- Zn6S5Se in P3m1: DFT (LDA) theoretical max. energy gap near EF 1.431 eV, theoretical E_gap (HOMO-LUMO) 1.431 eV
- Ti2PdZn in P4mm, Cu substituting for Zn, 1 in 8: DFT (PBE) substitution energy 0.17 eV